DFT results

formula, system, method, remark, dissociation energy at 0 K [eV]
dissociation of SiF2ClI⁻ into SiFClI⁻ and F in the gas phase, -, ωB97M-V//ωB97X-D3(BJ), not checked against measurements, 4.50
gas-phase dissociation tBuCHO⁺ → (CH3)3CCO + H⁺, "parent molecule: 2,2-dimethylpropanal", ωB97M-V//ωB97X-D3(BJ), not checked against measurements, 7.86
the gas-phase dissociation Fe(CO)2(NO)⁻ → Fe(CO)(NO)⁻ + CO, -, ωB97M-V//ωB97X-D3(BJ), not checked against measurements; a ground state's spin is unsure; spin-contaminated, 1.53
the gas-phase dissociation WF2(NH2)⁻ → WF(NH2) + F⁻, -, ωB97M-V//ωB97X-D3(BJ), not checked against measurements; a ground state's spin is unsure, 3.06
gas-phase dissociation Pt(MeCp)Me3⁺ → Pt(MeCp)Me2 + CH3⁺, -, ωB97M-V//ωB97X-D3(BJ), not checked against measurements, 4.41
gas-phase dissociation P2H4⁺ → PH2⁺ + PH2, parent molecule: diphosphane, ωB97M-V//ωB97X-D3(BJ), not checked against measurements, 3.34
the gas-phase dissociation LuI3⁺ → LuI2 + I⁺, -, ωB97M-V//ωB97X-D3(BJ), "not checked against measurements; includes a large, rough spin-orbit shift", 4.85
O⁻ formation from gas-phase GeO⁻ by Ge atom loss, -, ωB97M-V//ωB97X-D3(BJ), not checked against measurements; an atom's spin-orbit lowering may be too small, 5.36
gas-phase dissociation Sn(dmamp)⁺ → Sn + dmamp⁺ (rearranged), dmamp: 1-dimethylamino-2-methyl-2-propoxo, ωB97M-V//ωB97X-D3(BJ), not checked against measurements; an atom's spin-orbit lowering may be too small, 3.05
gas-phase dissociation In(OMe)⁻ → In⁻ + OCH3, -, ωB97M-V//ωB97X-D3(BJ), not checked against measurements; an atom's spin-orbit lowering may be too small; more diffuse functions might bind the anion more, 3.22
gas-phase release of a singly charged sulfur cation from MoSCl2⁺ to form MoCl2, -, ωB97M-V//ωB97X-D3(BJ), not checked against measurements, 5.97
loss of NH3 from gas-phase BF(NH3)⁺ to form BF⁺, -, ωB97M-V//ωB97X-D3(BJ), not checked against measurements, 3.91
dissociation of CClBrI⁻ into CBrI⁻ and Cl in the gas phase, -, ωB97M-V//ωB97X-D3(BJ), not checked against measurements, 3.26
gas-phase dissociation Rh(EtCp)(C2H4)⁻ → Rh(EtCp)⁻ + C2H4, -, ωB97M-V//ωB97X-D3(BJ), not checked against measurements, 2.25
the gas-phase dissociation Ni(C2H4)(CO)3⁺ → Ni(CO)3 + C2H4⁺, -, ωB97M-V//ωB97X-D3(BJ), not checked against measurements; the double hybrid and the other functionals disagree, 3.69
the gas-phase dissociation AlHEt2⁺ → AlHEt⁺ + C2H5, -, ωB97M-V//ωB97X-D3(BJ), not checked against measurements, 1.20
gas-phase dissociation SiH2(SiMe3)⁻ → SiH(SiMe3) + H⁻, -, ωB97M-V//ωB97X-D3(BJ), not checked against measurements, 3.89
gas-phase release of a singly charged chlorine cation from Al(SiH3)Cl2⁺ to form Al(SiH3)Cl, -, ωB97M-V//ωB97X-D3(BJ), not checked against measurements, 8.49
gas-phase dissociation Pt(cod)⁺ → Pt⁺ + cod, "cod: 1,5-cyclooctadiene", ωB97M-V//ωB97X-D3(BJ), "not checked against measurements; far from the other functionals; includes a large, rough spin-orbit shift", 5.04
the gas-phase dissociation As(tBu)⁺ (rearranged) → As + tBu⁺, -, ωB97M-V//ωB97X-D3(BJ), not checked against measurements, 0.95
gas-phase dissociation SiCl(NMe2)⁻ → Si(NMe2)⁻ + Cl, -, ωB97M-V//ωB97X-D3(BJ), not checked against measurements; a ground state's spin is unsure, 4.69
O⁻ formation from gas-phase IrO2Br2⁻ by neutral loss of IrOBr2, -, ωB97M-V//ωB97X-D3(BJ), "not checked against measurements; unsure, as CCSD(T) disagrees", 5.76
the gas-phase dissociation Mo(MeCp)(NO)⁻ → Mo(NO) + MeCp⁻, -, ωB97M-V//ωB97X-D3(BJ), not checked against measurements; spin-contaminated, 3.26
dissociation of SbOCl3⁻ into SbOCl2⁻ and Cl in the gas phase, -, ωB97M-V//ωB97X-D3(BJ), not checked against measurements, 1.62
gas-phase dissociation In(vinyl)⁻ → In⁻ + C2H3, -, ωB97M-V//ωB97X-D3(BJ), not checked against measurements; an atom's spin-orbit lowering may be too small, 2.55
dissociation of MoSF3⁻ into MoSF2⁻ and F in the gas phase, -, ωB97M-V//ωB97X-D3(BJ), not checked against measurements, 5.06
gas-phase dissociation BH2(NHtBu)⁺ → BH2 + NHtBu⁺ (rearranged), -, ωB97M-V//ωB97X-D3(BJ), not checked against measurements, 1.52
gas-phase dissociation Ni(CO)2(NMe3)⁺ → Ni(CO)(NMe3) + CO⁺, -, ωB97M-V//ωB97X-D3(BJ), not checked against measurements; the double hybrid and the other functionals disagree, 9.12
gas-phase dissociation Ta(O)H(OiPr)2⁻ → TaH(OiPr)2⁻ + O, -, ωB97M-V//ωB97X-D3(BJ), not checked against measurements; the ion is at best metastable; a dipole-bound anion wouldn't show in this basis, 8.10
gas-phase dissociation LaCl2(SMe)⁺ (rearranged) → LaCl(SMe) + Cl⁺, -, ωB97M-V//ωB97X-D3(BJ), not checked against measurements, 10.14
the gas-phase dissociation Ru(acac)⁻ → Ru⁻ + acac, acac: acetylacetonato, ωB97M-V//ωB97X-D3(BJ), not checked against measurements; an atom's spin-orbit lowering may be too small, 3.06
dissociation of ZnClBr⁻ into ZnBr⁻ and Cl in the gas phase, -, ωB97M-V//ωB97X-D3(BJ), not checked against measurements, 3.29